Simulation summary

Calculations on the zinc–nitrogen complex (ZnIn–NO) in cubic In$_{2}$O$_{3}$ (charge -1, spin 1/2, on the In site with 6 O at a mean 2.19 Å, about C1 symmetry, nucleus: O with 1 Zn at 2.07 Å and 3 In at 2.18 to 2.24 Å, 2.92 Å from the atom with the most spin) with r²SCAN on HSE06 geometries (remark: in a test radical the isotropic part was over 25% off the all-electron value) yield a Fermi contact hyperfine coupling a$_{iso}$ of ¹⁷O of -11.2 MHz and an anisotropic ¹⁷O hyperfine coupling constant b (A∥ = a + 2b) of -5.51 MHz. With PBEsol on HSE06 geometries, we obtain for bismuth replacing hafnium (BiHf) in zircon-type HfSiO$_{4}$ (charge 0, spin 1/2, about D2d symmetry, nucleus: O with 1 Si at 1.62 Å and 2 Hf at 2.09 to 2.29 Å, 4.57 Å from the atom with the most spin, mean of 4 alike) a Fermi contact hyperfine coupling a$_{iso}$ of ¹⁷O of -5.42 MHz, an anisotropic ¹⁷O hyperfine coupling constant b (A∥ = a + 2b) of -3.23 MHz and a spin-up minus spin-down electron count in the atom's Voronoi cell of 0.019 electrons. Calculations on the fluorine–fluorine complex (FO–FO) in polar orthorhombic HfO$_{2}$ [Pca2$_{1}$, No. 29] (charge +1, spin 1/2, on the O site with 3 Hf at a mean 2.10 Å and the O site with 3 Hf at a mean 2.10 Å, about C1 symmetry, nucleus: O with 4 Hf at 2.12 to 2.22 Å, 2.12 Å from the atom with the most spin) with HSE06 (remark: this charge is never the stable one; the electron may be partly the host's own) yield a Fermi contact hyperfine coupling a$_{iso}$ of ¹⁷O of -10.3 MHz, an anisotropic ¹⁷O hyperfine coupling constant b (A∥ = a + 2b) of -7.77 MHz, a ¹⁷O NQCC of 0.90 MHz, a η of 0.75, a spin-up minus spin-down electron count in the atom's Voronoi cell of 0.098 electrons and a local s-channel spin population (PAW-sphere projection) of 0.001 electrons. With HSE06, we obtain for the potassium–aluminum complex (K$_{\mathrm{i}}$–Al$_{\mathrm{Si}}$) in low quartz (SiO$_{2}$) (charge +1, spin 1/2, about C1 symmetry, nucleus: O with 2 Si at 1.61 to 1.63 Å, 4.84 Å from the atom with the most spin) (remark: HSE06, which gave the structure, may spread the hole too far) a Fermi contact hyperfine coupling a$_{iso}$ of ¹⁷O of -6.69 MHz, an anisotropic ¹⁷O hyperfine coupling constant b (A∥ = a + 2b) of -2.58 MHz, a ¹⁷O NQCC of -5.43 MHz, a η of 0.24, a spin-up minus spin-down electron count in the atom's Voronoi cell of 0.014 electrons and a local s-channel spin population (PAW-sphere projection) of 0.001 electrons. Calculations on Ge on Al's site next to Y on Al's site in alpha-Al2O3 [R-3c] (charge 0, spin 1/2, about C3 symmetry, nucleus: O with 4 Al at 1.83 to 1.99 Å, 4.19 Å from the atom with the most spin, mean of 3 alike) with DD-PBE0 on HSE06 geometries (remark: this charge is never the stable one) yield a Fermi contact hyperfine coupling a$_{iso}$ of ¹⁷O of -5.16 MHz, an anisotropic ¹⁷O hyperfine coupling constant b (A∥ = a + 2b) of -0.73 MHz, a ¹⁷O NQCC of 2.19 MHz and a spin-up minus spin-down electron count in the atom's Voronoi cell of 0.004 electrons. With PBEsol on HSE06 geometries, we obtain for the oxygen–silicon complex (O$_{\mathrm{i}}$–Si$_{\mathrm{Zr}}$) in monoclinic ZrO$_{2}$ (charge +1, spin 1/2, about C1 symmetry, nucleus: O with 1 O at 1.32 Å and 2 Zr at 2.24 to 2.55 Å, 1.32 Å from the atom with the most spin) a Fermi contact hyperfine coupling a$_{iso}$ of ¹⁷O of -11.8 MHz, an anisotropic ¹⁷O hyperfine coupling constant b (A∥ = a + 2b) of -54.2 MHz, a ¹⁷O NQCC of -14.2 MHz and a spin-up minus spin-down electron count in the atom's Voronoi cell of 0.318 electrons. With r²SCAN on HSE06 geometries, we obtain for the tungsten–magnesium complex (WHf–MgHf) in HfZrO$_{4}$ [Pc, No. 7] (polar orthorhombic phase, Hf and Zr in alternate (001) planes, charge -2, spin 1, about C1 symmetry, nucleus: O with 1 W at 2.06 Å, 1 Hf at 2.13 Å and 1 Zr at 2.14 Å, 2.06 Å from the atom with the most spin) (remark: in a test radical the isotropic part was over 25% off the all-electron value) a Fermi contact hyperfine coupling a$_{iso}$ of ¹⁷O of -1.97 MHz and an anisotropic ¹⁷O hyperfine coupling constant b (A∥ = a + 2b) of 1.91 MHz. With DD-PBE0 on HSE06 geometries, we obtain for As on Ge's site next to interstitial H in rutile GeO2 [P42/mnm] (charge +1, spin 1/2, about C1 symmetry, nucleus: O with 2 Ge at 1.86 to 1.93 Å and 1 As at 1.91 Å, 1.91 Å from the atom with the most spin) (remark: this charge is never the stable one) a Fermi contact hyperfine coupling a$_{iso}$ of ¹⁷O of -98.0 MHz, an anisotropic ¹⁷O hyperfine coupling constant b (A∥ = a + 2b) of -18.3 MHz, a ¹⁷O NQCC of 8.39 MHz and a spin-up minus spin-down electron count in the atom's Voronoi cell of 0.109 electrons. Calculations on Ag on Ti's site in rutile TiO2 [P42/mnm] (charge -2, spin 1/2, about C2h symmetry, nucleus: O with 2 Ti at 1.87 to 1.92 Å and 1 Ag at 2.10 Å, 2.1 Å from the atom with the most spin, mean of 2 alike) with PBEsol on HSE06 geometries yield a Fermi contact hyperfine coupling a$_{iso}$ of ¹⁷O of -39.7 MHz, an anisotropic ¹⁷O hyperfine coupling constant b (A∥ = a + 2b) of -21.5 MHz, a ¹⁷O NQCC of -4.05 MHz and a spin-up minus spin-down electron count in the atom's Voronoi cell of 0.140 electrons. With r²SCAN on HSE06 geometries, we obtain for the nitrogen–nitrogen complex (NO–NO) in rutile SnO$_{2}$ (charge 0, spin 1, about C2h symmetry, nucleus: O with 3 Sn at 2.04 to 2.08 Å, 2.66 Å from the atom with the most spin, mean of 2 alike) (remark: in a test radical the isotropic part was over 25% off the all-electron value) a Fermi contact hyperfine coupling a$_{iso}$ of ¹⁷O of 2.90 MHz and an anisotropic ¹⁷O hyperfine coupling constant b (A∥ = a + 2b) of -0.76 MHz. With PBEsol on HSE06 geometries, we obtain for the titanium–boron complex (TiMg–BMg) in MgO (charge 0, spin 3/2, about C1 symmetry, nucleus: O with 1 B at 1.51 Å, 4 Mg at 2.03 to 2.43 Å and 1 Ti at 2.26 Å, 2.26 Å from the atom with the most spin) (remark: a state with opposed spins is lower; the ground state is unsure) a Fermi contact hyperfine coupling a$_{iso}$ of ¹⁷O of -26.3 MHz, an anisotropic ¹⁷O hyperfine coupling constant b (A∥ = a + 2b) of -1.83 MHz, a ¹⁷O NQCC of -3.92 MHz and a spin-up minus spin-down electron count in the atom's Voronoi cell of 0.100 electrons. With r²SCAN on HSE06 geometries, we obtain for the nitrogen–silver complex (NO–AgZn) in ZnO (charge +3, spin 1/2, about Cs symmetry, nucleus: O with 3 Zn at 1.93 to 2.02 Å and 1 Ag at 2.00 Å, 3.11 Å from the atom with the most spin, mean of 2 alike) (remark: in a test radical the isotropic part was over 25% off the all-electron value) a Fermi contact hyperfine coupling a$_{iso}$ of ¹⁷O of -0.14 MHz and an anisotropic ¹⁷O hyperfine coupling constant b (A∥ = a + 2b) of 3.48 MHz. Calculations on bismuth replacing yttrium (BiY) in bixbyite Y$_{2}$O$_{3}$ (charge -3, spin 1/2, on the Y site with 6 O at a mean 2.28 Å, about C1 symmetry, nucleus: O with 4 Y at 2.23 to 2.33 Å, 3.49 Å from the atom with the most spin) with DD-PBE0 on HSE06 geometries (remark: this charge is never the stable one) yield a Fermi contact hyperfine coupling a$_{iso}$ of ¹⁷O of -13.4 MHz, an anisotropic ¹⁷O hyperfine coupling constant b (A∥ = a + 2b) of -3.17 MHz, a ¹⁷O NQCC of -1.20 MHz and a spin-up minus spin-down electron count in the atom's Voronoi cell of 0.037 electrons. With HSE06, we obtain for lanthanum replacing zirconium (LaZr) in zircon-type ZrSiO$_{4}$ (charge +1, spin 1, about C1 symmetry, nucleus: O with 1 Si at 1.60 Å, 1 Zr at 2.14 Å and 1 La at 2.44 Å, 2.43 Å from the atom with the most spin) (remark: the defect's images may have set the spin's place) a Fermi contact hyperfine coupling a$_{iso}$ of ¹⁷O of -2.56 MHz, an anisotropic ¹⁷O hyperfine coupling constant b (A∥ = a + 2b) of -7.35 MHz, a ¹⁷O NQCC of 3.47 MHz, a η of 0.61, a spin-up minus spin-down electron count in the atom's Voronoi cell of 0.080 electrons and a local s-channel spin population (PAW-sphere projection) of 0.001 electrons. Calculations on Os on Ti's site in tetragonal SrTiO3 [I4/mcm] (charge +2, spin 1, about C1 symmetry, nucleus: O with 2 Ti at 1.87 to 2.05 Å and 2 Sr at 2.69 to 2.70 Å, 4.29 Å from the atom with the most spin) with DD-PBE0 on HSE06 geometries (remark: some of the distortion may be the host's own) yield a Fermi contact hyperfine coupling a$_{iso}$ of ¹⁷O of -0.66 MHz, an anisotropic ¹⁷O hyperfine coupling constant b (A∥ = a + 2b) of -0.79 MHz, a ¹⁷O NQCC of -0.86 MHz and a spin-up minus spin-down electron count in the atom's Voronoi cell of 0.009 electrons. Calculations on Be on Ga's site in β-Ga2O3 [C2/m] (charge 0, spin 1/2, on the Ga site with 4 O at a mean 1.84 Å, about Cs symmetry, nucleus: O with 1 Be at 1.98 Å and 2 Ga at 2.09 Å, with the most spin) with r²SCAN on HSE06 geometries (remark: in a test radical the isotropic part was over 25% off the all-electron value) yield a Fermi contact hyperfine coupling a$_{iso}$ of ¹⁷O of -102 MHz and an anisotropic ¹⁷O hyperfine coupling constant b (A∥ = a + 2b) of -124 MHz. With PBEsol on HSE06 geometries, we obtain for the oxygen–carbon complex (ON–CB) in c-BN (charge +1, spin 1/2, about C3v symmetry, nucleus: O with 3 B at 1.53 Å, part of the defect, 2.16 Å from the atom with the most spin) a Fermi contact hyperfine coupling a$_{iso}$ of ¹⁷O of -113 MHz, an anisotropic ¹⁷O hyperfine coupling constant b (A∥ = a + 2b) of -13.6 MHz, a ¹⁷O NQCC of 6.94 MHz and a spin-up minus spin-down electron count in the atom's Voronoi cell of 0.087 electrons.